Calculated properties

A neutral magnesium interstitial in Al3ZnMg3Ge2 (P31m) (27 atoms per supercell, pure elements as reference) was studied in LDA (remark: doubtful: it includes the strain energy of another functional's geometry), where its formation energy equals 2.35 eV.
A neutral F vacancy in SrCuF4 (I4/mcm) (24-atom cell, from the pure elements) was studied in HSE06 (remark: doubtful: it includes the strain energy of another functional's geometry), where its formation energy equals 4.31 eV.
Within AM05, a neutral antimony antisite on the bismuth site (site 1 of 2) in GeBiSbTe4 (P2) (28 atoms per supercell, pure elements as reference) (remark: doubtful: it includes the strain energy of another functional's geometry) is found to have a formation energy of 0.23 eV.
A neutral vacant molybdenum site in Pt2Mo (Cmcm) (36-atom host supercell, Pt-rich regime) was studied in r²SCAN+rVV10, where its formation energy equals 1.99 eV.
Within WC, a neutral vacant titanium site (next to 12 Ti) in AlTi7 (Fm-3m) (32-atom host supercell, Al-rich regime) (remark: doubtful: it includes the strain energy of another functional's geometry) is found to have a formation energy of 1.73 eV.
Within r²SCAN+rVV10, a neutral vacant aluminum site (next to 8 Co) in Al4NiCo3 (P4/mmm) (32 atoms per supercell, pure elements as reference) is found to have a formation energy of 3.90 eV.
Within HSE06, a neutral vacant chlorine site in ScSr2O3Cl (P4/nmm) (28 atoms per supercell, pure elements as reference) (remark: doubtful: it includes the strain energy of another functional's geometry) is found to have a formation energy of 4.54 eV.
A neutral vacant zinc site (site 3 of 5) in Zn5CdS4Se2 (Pm) (24 atoms per supercell, pure elements as reference) was studied in HSE06 (remark: doubtful: it includes the strain energy of another functional's geometry), where its formation energy equals 5.05 eV.